LiSn(NH2)3 (space group P21/c) by r2SCAN+rVV10 → gap slope with pressure -49.1 meV/GPa, computed gap slope with log volume 0.61 eV, computed least direct gap slope with log volume 1.02 eV, hydrostatic bulk modulus 12.5 GPa